- C in Fd-3m, S on C's site next to interstitial C, charge +1, spin 1/2, about C1 symmetry, nucleus: C with 4 C at 1.47 to 1.60 Å, 2.16 Å from the atom with the most spin: HSE ¹³C Fermi contact term a 67.8 MHz, dipolar part of the ¹³C hyperfine interaction, (A∥ − A_iso)/2 5.77 MHz, spin density integrated over the atom's Voronoi cell 0.044 electrons, atomic s spin population ρs (PAW sphere) 0.009 electrons, spin-up minus spin-down p occupation in the atom's PAW sphere 0.025 electrons
- 4H-SiC in P63mc, As on Si's site next to Ti on Si's site, 4H polytype, charge 0, spin 1/2, on the hexagonal site of Si and the quasi-cubic site of Si, about Cs symmetry, nucleus: C with 3 Si at 1.89 to 1.91 Å and 1 As at 1.94 Å, 4.96 Å from the atom with the most spin: HSE ¹³C Fermi contact term a 9.64 MHz, dipolar part of the ¹³C hyperfine interaction, (A∥ − A_iso)/2 1.60 MHz, spin density integrated over the atom's Voronoi cell 0.016 electrons, atomic s spin population ρs (PAW sphere) 0.002 electrons, spin-up minus spin-down p occupation in the atom's PAW sphere 0.008 electrons